DFT results

crystal; symmetry; system; method; density of states within about 0.4 eV of the Fermi level [states/eV per atom]
Sc2InS4; I41/amd; -; HSE; 0.288
ZrTaIr2Si2; P21/m; Nb substituting for Ta, 1 in 4; HISS; 0.350
Ga8N3P3Sb2; No. 6; neutral N self-interstitial, 32-atom host supercell; GGA-PBEsol; 0.137
intermetallic Au4In5Sn3; No. 121; -; MS-B86bl; 0.341